DFT results

PET-OMat-S (machine-learned potential) gives the neutral point defect Ar_i in monoclinic GeSi5N8 (space group Pm) (28-atom cell, from the pure elements) an energy of formation of 3.44 eV.